Computed values

BaCu2S2(100) surface (I4/mmm) (7.7 Å slab) was studied in DFT-PBE (remark: doubtful: it includes the strain energy of another functional's geometry), where its surface energy equals 0.6 J/m2.

Within RPBE, GaAlB2N4(11-20) surface (P3m1) (7.2 Å slab) (remark: doubtful: it includes the strain energy of another functional's geometry) is found to have a surface energy of 0.4 J/m2.

Within DFT-PBEsol, EuCo2As2(101) surface (I4/mmm) (11.1 Å slab) is found to have a surface energy of 1.3 J/m2.

Within DFT-PBEsol, Sr2CaF6(11-20) surface (P-3m1) (7.9 Å slab) (remark: doubtful: it includes the strain energy of another functional's geometry) is found to have a surface energy of 0.6 J/m2.

The (110) facet of yttrium platinum bismuthide (YPtBi) (F-43m) (7.2 Å slab) was studied in MACE-MPA-0+D3(BJ) (machine-learned potential), where its surface energy equals 1.4 J/m2.

TiCu2(001) surface (Cmcm) (8.7 Å slab) was studied in EAM (force field), where its surface energy equals 1.6 J/m2.

Within DFT-PBEsol, orthorhombic barium fluoride(010) surface (8.2 Å slab) (remark: doubtful: it includes the strain energy of another functional's geometry) is found to have a surface energy of 0.5 J/m2. Measurements on BaF2 (fluorite, Fm-3m) find a surface energy of 0.28 J/m² (controlled cleavage).

The (11-20) surface of GaAlN2 (P3m1) (6.3 Å film) was studied in DFT-PBEsol, where its surface energy equals 2.1 J/m2.